Computed values

compound  space group  method  density of states within about 0.4 eV of the Fermi level [states/eV per atom]
Sr2CuO3  Immm  OFR2  0.127